compound, symmetry, system, functional, computed band gap [eV]
NaLi5P2, P3m1, "(11-20) surface, 4.3 Å film", HSE, 1.2